DFT results

Within r2SCAN+rVV10, a neutral B atom on Ga's site in GaN (0001) growth surface, 2×2, with N adatoms and H surface coverage (lateral cell area of 1.05 nm²) (remark: this method missed its lab check) is found to have a segregation energy from the fifth atomic layer to the top atomic layer (a covered site) (negative if favourable) of -0.57 eV and a segregation energy from the fifth atomic layer to the third atomic layer (negative if favourable) of -0.22 eV.